Calculated properties

Crystal	System	Method	Remark	¹⁷O quadrupole coupling C_Q (eQV_zz/h) [MHz]
melt-quenched amorphous InGaZnO4 (quench rate 270 K/ps)	O atom (bonded to 2 Ga and 1 Zn at 1.86 to 2.10 Å), quenched structure 8, no defects	LAK on r2SCAN geometries	such values missed their lab check; a learned potential made the glass; the sign means little, as η is near 1	2.47